Compound, Space group, Functional, Atomic volume [A^3/atom]
cubic Au-Rh compound AuRh7, "Fm-3m, No. 225", GFN1-xTB (tight binding), 15